Formula	Symmetry	Theory	Remark	E_mix (ref. CrCo4 and CrNi4, both I4/m) [meV atom⁻¹]
CrCo2Ni2	C2/m, monoclinic	r2SCAN+rVV10	doubtful: it includes the strain energy of another functional's geometry	50.59